DFT results

With vdW-DF-cx, we obtain for Mn6FeGaO2 (Fm-3m, #225) a density of states N(E) averaged over approximately EF ± 0.2 eV of 0.902 states/eV per atom, a spin polarization near EF of -10.11 % and a highest spin magnetic moment among all atomic sites of 2.806 μB.